| compound | symmetry | theory | result | lab value |
|---|---|---|---|---|
| KAl(SO₄)₂ | P3̄ | r2SCAN+rVV10 | net magnetic moment μ 0.00 Bohr magnetons per atom | - |
| MnBe₄Zn | F4̄3m | DFT-PBE | net magnetic moment μ 0.45 Bohr magnetons per atom | - |
| CeFeRh6 | P4/mmm | DFT (r2SCAN) | net magnetic moment μ 0.00 Bohr magnetons per atom | - |
| CrS | Cmcm | r2SCAN+rVV10 | E_f -0.82 eV atom⁻¹ | CrS (phase not stated): formation enthalpy = -155.7 kJ/mol (298 K) |